Simulation summary

Q: What does r²SCAN+rVV10 give for C14H18MgO6 [No. 14]?
A: The bulk over shear modulus is 1.27, the longitudinal sound speed is 4.27 km/s, the transverse sound speed is 2.65 km/s, the mean sound speed is 2.92 km/s, the Debye temperature is 424 K and the minimum lattice thermal conductivity is 1.3 W/(m K).

Task: estimate the DFT (r2SCAN) result for La2PdGa10 [I4/mmm].
Answer: interband ε2 (0.5 eV) 119, interband ε2 (0.75 eV) 60, interband ε2 (1 eV) 34, interband ε2 (1.25 eV) 32, interband ε2 (1.5 eV) 32 and interband ε2 (2 eV) 28

Q: What does DFT (r2SCAN) give for NdNiAl [No. 189]?
A: The mean Bader charge (Nd) is 1.27 e, the mean Bader charge (Ni) is -1.71 e and the mean Bader charge (Al) is 0.43 e.

Q: What does DFT (r2SCAN) give for BaAu2Ga [No. 59]?
A: The electrons per atom (filled shells, Ba 5p) is 6.0, the band centre from the Fermi level (filled shells, Ba 5p) is -13.95 eV, the electrons per atom (filled shells, Au 5d) is 9.7, the band centre from the Fermi level (filled shells, Au 5d) is -4.71 eV, the electrons per atom (filled shells, Ga 4s) is 1.5 and the band centre from the Fermi level (filled shells, Ga 4s) is -6.18 eV.

Task: estimate the hybrid DFT (HSE06) result for ScPaTiO6 [P-31c].
Answer: theoretical band gap 4.33 eV

Task: estimate the hybrid DFT (HSE06) result for K2NaNiF6 [I4/mmm].
Answer: sizes of the largest moments within atomic spheres (Ni) 0.83 μB

Task: estimate the r²SCAN shifted to the HSE06 gap result for La3CoAlS7 [No. 173].
Answer: refractive index at long wavelengths 2.36, electronic permittivity 5.57, refractive index at 589 nm 2.46, birefringence at long wavelengths 0.003, birefringence at 589 nm 0.008 and onset of direct absorption at 1 per μm 2.63 eV

Q: What does DFT (r2SCAN) give for La3Sc2Ga4 [C2/m]?
A: The energy of formation is -0.58 eV per atom.

Q: What does DFT (r2SCAN) give for the Mössbauer hyperfine parameters of 119Sn in Y2Zn2Sn [No. 65]?
A: The isomer shift against CaSnO3 or SnO2 (Sn) is 1.81 mm/s, the quadrupole splitting (Sn) is 1.26 mm/s, the field gradient Vzz (Sn) is -14.2 ×10²¹ V/m² and the field gradient's asymmetry (Sn) is 0.69.

Q: What does r²SCAN+U give for Ba3NiSb2O9 [P-3m1]?
A: The mean spins with what they induce (Ni) is 2 μB.

Q: What does r²SCAN+rVV10 give for Cu2MgAlTe4 [No. 121]?
A: The interband ε2 (3 eV) is 2.5 and the interband ε2 (5 eV) is 8.9.

Task: estimate the DFT (r2SCAN) result for Sc6Ni2Zn [Immm].
Answer: energy of formation -0.32 eV per atom